Cu(100) with 1.0 Cl per nm² on its terrace, etch step *CuCl + *Cl → CuCl2(g) (the Cu is an adatom, and takes Cl from the terrace), 1.01 nm² cell | r²SCAN+rVV10 | copper-chlorine distance in the transition-state geometry, for the bond that forms: 2.65 Å | Cu–Cl separation at the saddle point (shortest of 3 bonds broken in the reaction): 2.42 Å | Cu–Cl separation at the saddle point (longest of 3 bonds broken in the reaction): 2.69 Å | lower bound on the magnitude of the transition-state imaginary frequency: 40 cm^-1